First-principles data

Formula	Case	Method	Remark	Result
interstitial O near the interface of Al2O3 on Ge(001)	0.5 Å into the Ge from interface 2, the lower (001) face of Ge against Al2O3, bonded to 3 Ge at charge 0, bonded to 1 Al + 2 Ge at charge -2	TASK	one site in one model; a metastable level in HSE06; includes a wider rearrangement of the stack; the defect moves or rebonds away from this site; not converged with the cell's size; the same calculation in HSE06 missed its lab check	Fermi energy relative to the Ge VBM at which charge states 0 and -1 are equally stable 0.68 eV
germanium vacancy (V_Ge) in the vicinity of the Ge(001)-GeO$_2$ interface	3.5 Å into the Ge from interface 1, at a site bonded to 4 Ge	r²SCAN	one site in one model; a nearby site is lower; a lower state of another sort isn't counted; not converged with the cell's size; the same calculation in HSE06 missed its lab check	Fermi energy relative to the Ge VBM at which charge states -1 and -2 are equally stable 0.06 eV
missing O atom near the interface of a HfO$_2$ film on Ge(001)	in amorphous HfO$_2$, 0.4 Å from interface 1, where the upper (001) face of Ge meets HfO$_2$	TASK	one site in one model; one charge is only metastable; a nearby site is lower; a lower state of another sort isn't counted; includes a wider rearrangement of the stack; the carrier is trapped on other atoms nearby; a lower structure may be missing; a broken-symmetry spin state; the same calculation in HSE06 missed its lab check	Fermi energy relative to the Ge VBM at which charge states +2 and +1 are equally stable -0.24 eV